Computed values

Ge2Si5C in I-4, Mg substituting for Si (Mg(Si)) (next to 4 Si), 1 in 20 / MACE-MPA-0 (machine-learned potential) / substitution energy: 1.06 eV
NiCuAl4 in P3m1, Hg substituting for Al (next to 3 Ni), 1 in 16 / PBEsol / substitution energy: 0.91 eV
ordered CoSi0.25Ge0.75 in R3, Ga substituting for Si (Ga(Si)), 1 in 4 / PBE / substitution energy: 0.44 eV
Ge7Si5 in P3m1, B substituting for Si (site 1 of 5), 1 in 15 / AM05 (remark: doubtful: it includes the strain energy of another functional's geometry) / substitution energy: 0.77 eV
WTi3C4 in R-3m, Hf substituting for Ti (site 2 of 2), 1 in 12 / r²SCAN (remark: doubtful: it includes the strain energy of another functional's geometry) / substitution energy: 0.09 eV
Ge, substitutional P dopant (P(Ge)), 1 in 32 / PBEsol / substitution energy: 0.57 eV
Si4C3Ge in Amm2, P substituting for Ge (P(Ge)), 1 in 4 / PBEsol / substitution energy: -1.50 eV
ordered In0.6Ga0.2Al0.2P in R3m, Sb substituting for Ga (Sb(Ga)), 1 in 4 / PBEsol / substitution energy: 1.97 eV
NiAgCu2Al2 in P4mm, Li substituting for Ni (Li(Ni)), 1 in 4 / PET-OMat-S (machine-learned potential) / substitution energy: 0.33 eV
SnSiGe2 in R3m, B substituting for Si (site 2 of 2), 1 in 8 / PET-MAD-S 1.6 (machine-learned potential) / substitution energy: 1.19 eV
HgSe in P3221, Cd substituting for Hg (Cd(Hg)), 1 in 12 / WC (remark: doubtful: it includes the strain energy of another functional's geometry) / substitution energy: -0.72 eV
Ge5C in I-4m2, In substituting for C, 1 in 5 / LDA (remark: doubtful: it includes the strain energy of another functional's geometry) / substitution energy: -2.91 eV
ordered MoSe1.25Te0.75 in P3m1, Bi substituting for Te (Bi(Te)) (site 2 of 3), 1 in 9 / SevenNet-l3i5+D3(BJ) (machine-learned potential) / substitution energy: 0.97 eV
LaCu2 in P6/mmm, Na substituting for La (Na(La)), 1 in 12 / PBEsol / substitution energy: 1.76 eV
ordered ZrS0.5SeTe0.5 in P3m1, I substituting for Te (I(Te)) (site 2 of 2), 1 in 8 / r²SCAN (remark: doubtful: it includes the strain energy of another functional's geometry) / substitution energy: -0.62 eV
rock-salt TaC in Fm-3m, O substituting for C (O(C)), 1 in 16 / SevenNet-l3i5 (machine-learned potential) / substitution energy: -1.09 eV
ordered W0.5Mo0.5SSe in P-6m2, Nb substituting for Mo (Nb(Mo)), 1 in 4 / PBE+D3(BJ) / substitution energy: -0.85 eV
LiHg3 in P63/mmc, Cu substituting for Li (Cu(Li)), under +1.2% of biaxial strain in the (0001) plane, 1 in 6 / PET-MAD-S 1.6 (machine-learned potential) / substitution energy: 1.71 eV
TiV3O8 in Cmmm, P substituting for O (P(O)) (site 3 of 3), 1 in 16 / PBEsol / substitution energy: 5.66 eV
SnSSe in P3m1, Mo substituting for Sn (Mo(Sn)) (next to 6 S), 1 in 8 / rev-vdW-DF2 / substitution energy: -0.12 eV
ordered Zr0.5Ti0.5S1.5Se0.5 in P3m1, P substituting for S (P(S)) (site 2 of 3), 1 in 12 / r²SCAN+D3(BJ) / substitution energy: 2.63 eV
Li3BS3 in Pnma, Ge substituting for B (Ge(B)), 1 in 4 / PBEsol / substitution energy: 1.20 eV
Bi3SbTe6 in R3m, Hf substituting for Bi (Hf(Bi)) (site 2 of 3), 1 in 12 / r²SCAN+rVV10+SOC (remark: doubtful: it includes the strain energy of another functional's geometry) / substitution energy: -1.73 eV
TaGa3 in I4/mmm, Ge substituting for Ga (Ge(Ga)) (site 1 of 2), 1 in 27 / PET-OMAD-S (machine-learned potential) / substitution energy: 0.51 eV